DFT results

* Ag1 Au1 Ca1 Mg1 Zn1 (C222₁, No. 20): hybrid DFT (HSE06) enthalpy of formation -0.4 eV per atom